Q: What does HSE06 give for PbGa₂O₅ (Cmcm, No. 63)?
A: The calculated band gap is 2.35 eV.

Task: estimate the HSE06 result for KCd₆ScTe₈ (P-3m1, No. 164).
Answer: calculated band gap 1.83 eV

Q: What does r2SCAN give for Li12Ca2La2Te3 (R-3m)?
A: The calculated band gap is 0.00 eV.

Q: What does G0W0 with spin-orbit coupling give for Sr5CaSn2Se4S4 (Cm)?
A: The calculated band gap is 1.09 eV.

Task: estimate the r2SCANh result for Bi₂Ti₃O₉ (P3c1, No. 158).
Answer: calculated band gap 3.63 eV

Q: What does HSE06 give for Gd₃PS₃ (Pm-3m, No. 221)?
A: The calculated band gap is 0.99 eV.

Q: What does GW (G0W0 from r2SCAN) give for AlN (Fm-3m)?
A: The calculated band gap is 6.92 eV.
Measurements on AlN (hexagonal) find a band gap of 6.2 eV (300 K, direct).

Q: What does r2SCAN give for SnNb₂O₅F (Pmm2, No. 25)?
A: The calculated band gap is 0.00 eV.

Q: What does r2SCAN+rVV10 give for NaLiHgGeSe₄ (I-4, No. 82)?
A: The calculated band gap is 1.78 eV.

Q: What does r2SCAN+rVV10 give for Ba₂BiH₂ (I4/mmm, No. 139)?
A: The calculated band gap is 0.00 eV.

Q: What does HSE06 give for LuReN₂ (I-42d, No. 122)?
A: The calculated band gap is 0.00 eV.

Task: estimate the r2SCAN+rVV10 result for Ag3AuGa4Te8 (P2221).
Answer: calculated band gap 0.50 eV